Computed values

With PBEsol, we obtain for La3InB in Pm-3m (on the lattice of La3InC) a Poisson's ratio (Hill) of 0.286, a speed of sound (longitudinal, polycrystalline) of 3.890 km s⁻¹, a transverse sound velocity vt of the polycrystalline aggregate of 2.131 km s⁻¹ and an elastic Debye temperature θD of 233.1 K.